Computed values

At the r²SCAN molecular dynamics level, one impact of a neutral 25 eV Ar atom on Cl-covered Si(111) with one Cl adsorbed on each first-layer Si atom (normal incidence, b(Cl) = 1.72 Å and b(Si) = 1.72 Å, with Cl 2.1 Å above the top and Si at it, Ts = 0 K, depth counted from the highest atom of the host, positive below) (remark: one trajectory, not a mean) shows a potential energy change ΔV at 40.6 fs along the trajectory of 5.16 eV, a potential energy change ΔV at 49.3 fs along the trajectory of 10.57 eV, a potential energy change ΔV at 53.8 fs along the trajectory of 13.15 eV, a potential energy change ΔV at 77.1 fs along the trajectory of 13.44 eV, a potential energy change ΔV at 120.6 fs along the trajectory of 16.76 eV and a potential energy change ΔV at 174.6 fs along the trajectory of 13.80 eV.